Computed values

According to DFT (r2SCAN), Ge2Pd6Si (P-62c, hexagonal) (remark: doubtful: it includes the strain energy of another functional's geometry) has a formation energy of -0.57 eV per atom.
At the SevenNet-0 (machine-learned potential) level, HgSeTeZn (R3m, rhombohedral) shows a formation energy of -0.38 eV per atom.
At the DFT (r2SCAN) level, SrTi2HfO6 (R32) (remark: doubtful) shows a formation energy of -3.19 eV per atom.
According to AM05, Li2O6SbTa (R3, rhombohedral) (remark: doubtful: it includes the strain energy of another functional's geometry) has a formation energy of -2.13 eV per atom.
At the DFT (PBE) level, Sc6Al2CN (Fm-3m) shows a formation energy of -0.87 eV per atom.
At the PET-OMat-S (machine-learned potential) level, Co2Mn2N (Cmmm, orthorhombic) shows a formation energy of -0.12 eV per atom.
According to MACE-MPA-0 (machine-learned potential), HfGeO4 (P-421m) has a formation energy of -2.67 eV per atom.
According to PBE+D3(BJ), BiSbSe3 (C2/m) has a formation energy of -0.28 eV per atom.
At the PET-OMAD-S (machine-learned potential) level, C3Hf4N (Pm-3m, cubic) shows a formation energy of -1.31 eV per atom.
At the DFT (PBEsol) level, Bi2FeO6Sc (R3, rhombohedral) (remark: doubtful: it includes the strain energy of another functional's geometry) shows a formation energy of -1.80 eV per atom.
According to MACE-MPA-0+D3(BJ) (machine-learned potential), PtS4Ti (P3m1, trigonal) has a formation energy of -0.90 eV per atom.
According to DFT (PBE), SrTiSi2 (Pmc21) has a formation energy of -0.27 eV per atom.
According to DFT (r2SCAN), C2Ge3Si7 (Cm, monoclinic) has a formation energy of 0.51 eV per atom.
According to MACE-MPA-0 (machine-learned potential), C6SiSn5 (P31m, trigonal) has a formation energy of 0.58 eV per atom.
At the revPBE level, CaO6SrTi2 (Fm-3m, cubic) (remark: doubtful: it includes the strain energy of another functional's geometry) shows a formation energy of -2.90 eV per atom.
At the MACE-MPA-0 (machine-learned potential) level, AlLaO3 (P3m1, trigonal) shows a formation energy of -2.87 eV per atom. As measured, La2Al2O6 (R-3c) has a formation enthalpy of -3588 kJ/mol (298 K).